With DFT (r2SCAN), we obtain for Li4AlOsO6 (C2) a computed min. direct gap of 1.59 eV.

With hybrid DFT (HSE06), we obtain for TlLuTe2 (R-3m) a computed min. direct gap of 2.07 eV.

With hybrid DFT (HSE06), we obtain for potassium monoxide (K2O) (Pnma, orthorhombic) a computed min. direct gap of 3.67 eV.

With hybrid DFT (HSE06), we obtain for Hf1 I2 (Pmn21, orthorhombic) a computed min. direct gap of 1.07 eV, a D_calc of 6.84 g cm⁻³ and an E_compound − E_competing phases of 68 meV per atom.